DFT results

orthorhombic Zr3VCo2 (Fmm2); DFT (r2SCAN) (remark: doubtful: the cell and its end members may not have kept one structure); excess enthalpy over a mechanical mixture of I4/mcm V2Co and I4/mcm Zr2Co: 100.7 meV per atom